cubic Y$_2$O$_3$ [Ia$\bar{3}$, No. 206], Fe$_{\mathrm{Y}}$, Y site surrounded by 6 O atoms averaging 2.28 Å away, m$_{tot}$(q = +2) = 3 μB, m$_{tot}$(q = +1) = 4 μB | HSE06 (remark: the host also self-traps holes; such energies were too low in their lab check) | vertical photoionization energy (hole release from charge +2) 1.89 eV
gaseous NbOBr2, name: dibromooxoniobium | G0W0@ωB97X-D3(BJ)//ωB97X-D3(BJ) (remark: not checked against measurements) | binding energy of occupied level 1 (counted from the highest, with levels of like energy grouped) 9.1 eV | binding energy of occupied level 2 (counted from the highest, with levels of like energy grouped) 11.3 eV | binding energy of occupied level 3 (counted from the highest, with levels of like energy grouped) 11.4 eV | binding energy of occupied level 4 (counted from the highest, with levels of like energy grouped) 11.5 eV | binding energy of occupied level 5 (counted from the highest, with levels of like energy grouped) 11.7 eV | binding energy of occupied level 6 (counted from the highest, with levels of like energy grouped) 11.9 eV
substitutional Si on an Al site near the amorphous Al$_2$O$_3$/amorphous SiO$_2$ interface, layer: amorphous Al$_2$O$_3$, distance from interface 2: 4.9 Å, bonded atoms: 5 O | TASK (remark: one site in one model; includes a wider rearrangement of the stack; the same calculation in HSE06 missed its lab check) | effective correlation energy U (charge +1) 5.59 eV
monoclinic HfO2 [P21/c], Sn on Hf's site next to interstitial Cu, charge 0, spin 1/2, about C1 symmetry, nucleus: Cu with 3 O at 1.97 to 2.03 Å, 1 Sn at 2.45 Å and 2 Hf at 2.75 Å, part of the defect, 2.45 Å from the atom with the most spin | DD-PBE0 on HSE06 geometries (remark: this charge is never the stable one) | net spin on the atom (in its Voronoi cell) 0.092 electrons
regular Si-O bond near the interface of HfO$_2$/SiO$_2$ on Si$_{0.75}$Ge$_{0.25}$(001) strained to Si, 0.5 Å into the amorphous SiO2 from interface 1, the upper (001) face of Si0.75Ge0.25 against SiO2, total charge 0, reaction: Si-O + HCl → Si-Cl + H-O | r²SCAN + transition-state theory with a kT/h prefactor (remark: one path at one site in one model; not checked against measurements) | log10 of the zero-point-corrected forward rate per second (at 125 °C) 3.3 | log10 of the zero-point-corrected forward rate per second (at 400 °C) 7.5 | log10 of the zero-point-corrected reverse rate per second (at 125 °C) 5.2 | log10 of the zero-point-corrected reverse rate per second (at 400 °C) 8.6
gaseous RhH(CH2CHCH2)(CH3O)(CO)2 | ωB97X-D3(BJ) | dipole moment 2.94 D
amorphous InGaZnO_x (In/Ga/Zn molar ratio 2/3/1), O atom (bonded to 1 In and 2 Ga at 1.84 to 2.12 Å), defect-free, melt-quenched sample 7 | LAK on r²SCAN geometries (remark: such values missed their lab check; a learned potential made the glass) | quadrupole coupling C_Q of ¹⁷O 5.27 MHz
aqueous Zr(OH)$_2$F-OZr(OH)$_3$ + HF + H$_3$O⁺ reaction (Zr–O cleavage, ZrO$_2$ cluster model), 1 M pre-complexed etchant, +3 explicit H2O, new metal-ligand bond forms first | ωB97M-V/SMD//B3LYP-D4 (remark: this method missed its lab check; includes the metal's uptake of water; the metal may hold too few waters; forms with a further bridge, which can be much lower, were left out) | electronic energy of the reactant complex relative to the separated reactants -220.4 kJ/mol | electronic energy of the second transition state relative to the separated reactants (2 H transfers) -215.2 kJ/mol | electronic energy of the third transition state relative to the separated reactants (Zr-O breaks) -208.0 kJ/mol
free-standing (111) slab of polar orthorhombic (Pca21) Hf$_{0.5}$Zr$_{0.5}$O$_2$ with 6 cation layers, polar axis c, Hf and Zr in alternate planes, with 1 × (OH⁻ added on the positive face and H⁺ added on the negative face), doped with 2 N for O and 1 O vacancy per 45 Å² cell, dopants in the outermost cation layer at the polarization's negative face | r²SCAN on r²SCAN+rVV10 geometries (remark: not checked against measurements; includes a lasting rearrangement of the host) | solution energy (taking up NH3 and giving off H2O) 2.387 eV per N
zinc blende SiGe, F$_{\mathrm{i}}$-B$_{\mathrm{Ge}}$ complex, an ordered alloy, charge -1, spin 1/2, about Cs symmetry, nucleus: Si with 4 Ge at 2.39 to 2.40 Å, 5.51 Å from the atom with the most spin | r²SCAN on HSE06 geometries (remark: this charge is never the stable one; probably depends on the cell's size; the isotropic part lacks core polarization) | isotropic ²⁹Si hyperfine coupling a -48.8 MHz | axial ²⁹Si hyperfine coupling b (A∥ = a + 2b) -3.41 MHz
TS4 of Si-N bond breaking in Si(CH$_3$)$_2$(NH$_2$)-NHSiH$_3$ (SiCN cluster model) by the H$_2$F$_3$⁻ anion in water, 3 further explicit waters, etchant at 1 mol/L, associative path; at this point: Si-N breaks | B3LYP-D4/C-PCM | Si-N distance (bond to the leaving group) 2.485 Å | magnitude of the imaginary frequency 94 cm-1
amorphous In-Ga oxide (In:Ga = 1:1), O atom (bonded to 2 In and 2 Ga at 1.86 to 2.60 Å), defect-free, quenched sample 5 | LAK on r²SCAN geometries (remark: such values missed their lab check; a learned potential made the glass) | quadrupole coupling C_Q of ¹⁷O -3.34 MHz
protonolysis reaction HfCl$_3$I(g) + HI(g) → HfCl$_2$I$_2$(g) + HCl(g) | r²SCAN-D4//ωB97X-D3(BJ) (remark: the same calculation in ωB97M-V missed its lab check on transition metals' reaction enthalpies) | reaction enthalpy at 298 K 18.0 kJ/mol
gas-phase dissociation Sn(hmds)(OH)⁻ → Sn(OH)⁻ + hmds, hmds: bis(trimethylsilyl)amido | ωB97M-V//ωB97X-D3(BJ) (remark: not checked against measurements) | dissociation energy at 0 K 3.61 eV
single Co adatom on Ta(110) with Zn in a quarter of its top layer | transition-state theory on PBEsol with r²SCAN+rVV10's prefactor (remark: not checked against measurements; functionals disagree on its spin; the added element's arrangement is assumed) | rate per path of hopping in the easiest direction (25 °C) 0.00046 s⁻¹ | rate per path of hopping in the easiest direction (100 °C) 0.79 s⁻¹ | rate per path of hopping in the easiest direction (250 °C) 3800 s⁻¹ | rate per path of hopping in the easiest direction (400 °C) 420000 s⁻¹
antipolar Pbca phase of Hf$_{0.5}$Zr$_{0.5}$O$_2$ with Y substituted on 12.5% of the cation sites and 3.12% of the O sites vacant for charge compensation, 0% biaxial strain relative to the polar phase's (111) plane, lowest-energy orientation for this phase, one Hf$_{14}$Zr$_{14}$Y$_4$O$_{62}$ SQS cell | r²SCAN+rVV10 (remark: not checked against measurements) | energy relative to the polar Pca21 film -3.2 meV per formula unit